DFT results

compound  system  theory  remark  E_coads (both molecules before reaction, negative when bound) [eV]  overall reaction energy (isolated reactants to isolated products) [eV]  rxn energy (sep. reactants → sep. products, best site found) [eV]  reaction energy ΔE_r (free reactants to adsorbed products, desorption excluded) [eV]
α-cristobalite SiO2(101) with 4.9 OCH3 per nm²  etch step (*O)3Si(OCH3) + HF(g) + NH3(g) → (*O)2SiF(OCH3) + *OH + NH3(g) (HF breaking the Si-O back bond, with NH3 as the proton's relay), 1.63 nm² cell  HSE06-D3(BJ)//r2SCAN+rVV10  not checked against measurements  -1.05  0.50  -0.27  -0.03